Calculated properties

formula & system & functional & remark & Arrhenius Ea of the reaction from the adsorbed state at 400 °C [eV] & log10 of the rate constant from the adsorbed state in s⁻¹ at 400 °C \\
\hline
bare TiN(100) slab & reaction [C6H6N]* + Si2Cl6 → Cl* + [C6H6N]Si(SiCl3)Cl2 at a full inhibitor layer of aniline (bound by aniline → C6H6N* + ½ H2; 4.5 per nm²), 1.78 nm² cell, gas at 10 Pa & transition-state theory on rev-vdW-DF2//r2SCAN+rVV10 & not checked against measurements; a higher saddle may lie on the way; its electronic state is in doubt; with estimated vibrations & 2.69 & -8.4 \\